Computed values

Si replacing Hf near the interface of an amorphous HfO$_{2}$ layer on amorphous InGaZnO$_{4}$, distance from interface 1 into the amorphous HfO$_{2}$: 2.6 Å | HSE06 hybrid DFT (remark: one site in one model; includes a wider rearrangement of the stack; involves a charge at which the stack's own anions bond to each other; this method missed its lab check) | defect level (+2/0) above E$_{V}$ of a-InGaZnO$_{4}$ 1.92 eV
non-crystalline In–Ga–Zn oxide with [In]:[Ga]:[Zn] = 2:3:1, Ga atom (bonded to 4 O; to 5 O without the defect; 2.49 Å from the defect) at interstitial H (charge +1; as a hydroxyl; nearest metals Ga at 2.3 Å, Ga at 2.5 Å, Ga at 2.5 Å, Ga at 2.9 Å and Zn at 3.0 Å) | HSE06 on r²SCAN geometries (remark: such values missed their lab check; a learned potential made the glass; includes a lasting rearrangement of the glass) | ⁷¹Ga quadrupolar coupling constant C_Q 14.1 MHz
HCN(ads) → CH(ads) + N(ads) on Al-terminated NiAl(100) | harmonic transition-state theory on r²SCAN+rVV10//rev-vdW-DF2 (remark: the same calculation in rev-vdW-DF2 missed its lab check on barriers) | log10 of the rate constant of the forward reaction in s⁻¹ at 200 °C -0.8 | log10 of the rate constant of the forward reaction in s⁻¹ at 300 °C 1.6 | log10 of the rate constant of the forward reaction in s⁻¹ at 400 °C 3.4 | base-10 logarithm of the per-site reverse rate constant in s⁻¹ at 300 °C and unit coverages -7.7 | log10 of the reactive uptake coefficient per gas-surface collision at T = 300 °C 0.0
Zn(C2H5)2 adsorbed on Mo(110) precovered with 2.3 acac per nm², 1.75 nm² cell, acac: acetylacetonate | r²SCAN+rVV10//rev-vdW-DF2 (remark: the same calculation in rev-vdW-DF2 missed its lab check on clean surfaces; it may split as it lands; the layer has a lower arrangement that the search missed) | surface binding energy of the adsorbate, E$_{b}$ (negative if bound) -1.65 eV
α-cristobalite SiO$_{2}$(101) surface with 4.9 single silanol groups per nm², band of the O-H stretch of hydrogen-bonded OH bonded to Ge (the higher in wavenumber of 2 such; one mode per cell) at the reacting site after the step Ge-O-H* + Hf(NMe2)4 → Ge-O-Hf(NMe2)3* + HNMe2 (earlier: GeCl4 binds at O-H and loses Cl as HCl, then H2O replaces the grafted group's Cl with OH, releasing HCl (three times)), A$_{cell}$ = 1.6 nm² | DFT (PBEsol) (remark: not checked against measurements; the product may have lower forms; rough, from few k-points) | infrared band strength per cell, summed over the two in-plane axes 1100 km/mol
decomposition of adsorbed CoCl$_{2}$ to adsorbed CoCl and adsorbed Cl on silicon-terminated CoSi$_{2}$(111) with 16.1 preadsorbed silicon atoms per square nanometer, lateral cell area: 1.12 nm² | harmonic transition-state theory on optB88-vdW//rev-vdW-DF2 (remark: the same calculation in rev-vdW-DF2 missed its lab check on clean surfaces' barriers; it may split as it lands) | log10 of the rate constant of the forward reaction in s⁻¹ at 200 °C 4.6 | log10 of the rate constant of the forward reaction in s⁻¹ at 300 °C 6.1 | log10 of the rate constant of the forward reaction in s⁻¹ at 400 °C 7.1
H_i in amorphous SnO$_{2}$, q = -1, d(H–Sn) = 1.70 Å, d$_{min}$(H···O) = 2.52 Å | r2SCAN meta-GGA (remark: a learned potential made the glass; this method's wavenumbers just missed their lab check) | ω$_{max}$ of H (harmonic) 1957 1/cm | Bader net charge on hydrogen -0.24 e
alpha-Al2O3 in R-3c, Ca on Al's site next to Zr on Al's site, charge -1, spin 1/2, about C3 symmetry, nucleus: Zr with 6 O at 2.07 to 2.14 Å, part of the defect and with the most spin | HSE06 hybrid DFT | spin-up minus spin-down electron count in the atom's Voronoi cell 0.670 electrons | net s-electron spin within the atom's projector augmented-wave sphere 0.062 electrons | PAW-sphere p spin population of the atom -0.002 electrons | d-projected spin magnetization within the atom's PAW sphere 0.516 electrons | f-projected spin magnetization within the atom's PAW sphere 0.001 electrons
c-BN, pair made of a substitutional carbon impurity at the boron site and a substitutional carbon impurity at the boron site, charge +1, spin 1/2, about Cs symmetry, nucleus: B with 4 N at 1.55 to 1.57 Å, 2.35 Å from the atom with the most spin, mean of 2 alike | HSE06 hybrid DFT (remark: in a test radical the isotropic part was over 25% off the all-electron value) | ¹¹B Fermi contact term A$_{iso}$ 19.1 MHz | ¹¹B anisotropic hyperfine constant b (A∥ = a + 2b) 1.56 MHz
amorphous GaZnO_x (Ga/Zn = 1/1), Ga atom (bonded to 4 O at 1.82 to 1.97 Å), melt-quench model no. 7, without defects | r²SCAN with semicore states (remark: such values missed their lab check; a learned potential made the glass) | ⁷¹Ga quadrupolar coupling constant C_Q 23.9 MHz
diamond-cubic Ge in Fd$\bar{3}$m, pair made of nitrogen on a lattice site and gallium on a lattice site, at the measured lattice, charge -1, spin 1/2, about C3v symmetry, nucleus: N with 3 Ge at 2.08 Å and 1 Ga at 2.14 Å, part of the defect, 2.08 Å from the atom with the most spin | r²SCAN on HSE06 geometries (remark: the cell is far too small for this state; sensitive to the k-mesh; in a test radical the isotropic part was over 25% off the all-electron value) | ¹⁴N isotropic hyperfine coupling constant 135 MHz | ¹⁴N dipolar HFCC A$_{dip}$ (A∥ = A$_{iso}$ + 2A_dip) 1.14 MHz
InGaZnO4 (R3m) with Ge on 4% of the Zn sites (4.9×10²⁰ cm⁻³), crystal with Ga and Zn in separate layers, periodic array of neutral dopants, at the undoped r2SCAN lattice, no spin-orbit coupling | r2SCAN meta-GGA (remark: the same calculation in HSE06 missed its lab check) | absorption-edge blueshift of the pristine host in the rigid-band approximation (RBA) at equivalent electron doping 1.141 eV | rigid-band conductivity effective mass of the pure host at the same free-electron density 0.415 m_0 | unscreened plasma energy of the undoped host in the rigid-band approximation at the same electron concentration 1.81 eV
m-HfO$_{2}$, pair made of a substitutional sulfur impurity at the oxygen site and a substitutional magnesium impurity at the hafnium site, charge +4, at a 3-fold site of O, C1 symmetry, local vibrational mode: the highest of 2 | PBEsol at r²SCAN's lattice (remark: its lab check passed, but had no case like this) | ν$_{harm}$ 980 1/cm
pristine Ta(110), surface Ta atom (bonded to H and 10 Ta, and to C and Si of the adsorbate; 0.2 Å above the adsorbate-free surface's top heavy atom) beside the adsorbed product of the step SiHMe3 → SiMe3* + H*, adsorbed at a surface density of 0.81 × 10¹⁴ per cm² | RPBE ΔSCF on r²SCAN+rVV10 geometries (remark: its lab check passed, but had no case like this; the product may have lower forms) | Ta 4f7/2 core-level binding energy relative to E$_{F}$ (calibrated against one experimental peak) 22.08 eV | E$_{B}$(Ta 4f7/2) − E$_{B}$(substrate Ta 4f7/2) 0.51 eV
rhombohedral TiBaO$_{3}$, gold interstitial defect, using elemental reference phases for the atomic chemical potentials | r²SCAN with HSE06 band edges (remark: a lower state may be missing; not checked against measurements) | formation energy (E$_{F}$ = E$_{g}$/2) 5.67 eV | ground-state defect charge for E$_{F}$ − E$_{V}$ = E$_{g}$/2 3 e
near-interface O vacancy complexed with 2 H atoms at a-HfO$_{2}$/monolayer WS$_{2}$, distance from interface 1 into the amorphous HfO$_{2}$: 1.1 Å | HSE06+D3(BJ) (remark: one site in one model; the passivant doesn't stay bonded at the defect; the defect moves or rebonds away from this site; this method missed its lab check) | CTL (+4/+2) referenced to the VBM of single-layer WS$_{2}$ 1.64 eV
single Co atom adsorbed on a pseudomorphic Mo bilayer on Ru(0001) | transition-state theory on PBEsol with r²SCAN+rVV10's prefactor (remark: not checked against measurements; functionals disagree on its spin; the added element's arrangement is assumed) | site-to-site jump frequency per path along the easiest direction at 25 °C 8e+07 s⁻¹ | site-to-site jump frequency per path along the easiest direction at 100 °C 6.1e+08 s⁻¹ | site-to-site jump frequency per path along the easiest direction at 250 °C 6.2e+09 s⁻¹ | site-to-site jump frequency per path along the easiest direction at 400 °C 2.2e+10 s⁻¹
AlTi$_{2}$C in P6$_{3}$/mmc, vacancy-assisted nickel migration, occupying the Al lattice site, associated with a missing Al atom | r2SCAN meta-GGA | Q$_{Bader}$(Ni), lowest-energy state -1.80 e | μ(Ni) in the lowest-energy state 0 μ_B | relaxation volume in the lowest-energy state -4.2 Å³ | minimum Ni-Al distance in the ground state 2.48 Å | minimum Ni-Ti distance in the ground state 2.72 Å
NbN in P-6m2, interstitial F, most stable site, F next to 3 Nb and 6 N, F taken from HF with release of H2 | PBEsol on rescaled r²SCAN geometries (remark: not checked against measurements) | E$_{sol}$ (no ZPE) 3.74 eV | impurity solution energy after r2SCAN zero-point correction 3.74 eV
TaC in Fm$\bar{3}$m, vacancy-assisted iridium migration, occupying the Ta lattice site, associated with a missing Ta atom | optB86b-vdW on r²SCAN geometries (remark: not checked against measurements; activation energies built on it missed their lab check) | 3D migration barrier 4.75 eV | energy of the highest solute–vacancy exchange transition state above the lowest-energy solute–vacancy pair 2.40 eV
gaseous MoCl5(NHMe), name: pentachloro(methylamido)molybdenum | binary-encounter-Bethe (BEB) theory on G0W0 levels//ωB97X-D3(BJ) (remark: not checked against measurements) | σ$_{max}$ (total electron-impact ionization) 28.3 Å² | electron energy at which the ionization cross section peaks 69 eV
As2Se3 in C2/m, Bi on Se's site, on the 4i site with 3 As neighbours at a mean 2.58 Å | r²SCAN+rVV10 | net atomic charge of Bi from Bader analysis, defect charge state +3 0.91 e | net atomic charge of Bi from Bader analysis, defect charge state +1 0.76 e | net atomic charge of Bi from Bader analysis, defect charge state -1 0.40 e
interstitial O near the interface of amorphous HfO2 on amorphous Al2O3, 5.8 Å into the amorphous HfO2 from interface 1, bonded to 3 Hf + 1 O at charge +2, bonded to 4 Hf at charge -2 | HSE06 hybrid DFT (remark: one site in one model) | M$_{tot}$ (spin) for charge state +1 1 μ_B | d(O–O), shortest bond of the O atom, q = +1 1.287 Å | partial charge of the oxygen atom from intrinsic atomic orbitals, charge state +1 -0.22 e | Hirshfeld spin on the main spin-bearing atom, O, q = +1 0.52 μ_B
2H-WSe$_{2}$ (P63/mmc) substitutionally doped with hafnium to 6.7×10²⁰ cm⁻³ (4.17% of the tungsten sites), bulk layered compound, periodic impurities in the neutral charge state, lattice vectors from r2SCAN+rVV10 before doping, SOC off | r²SCAN on r²SCAN+rVV10 geometries (remark: the same calculation in HSE06 missed its lab check; the sampled k-points may miss some valleys) | hole optical effective mass (undoped host, same hole concentration, jellium background) 0.874 m_0 | ħω_p (unscreened, undoped host with jellium background, equal hole density) 1.46 eV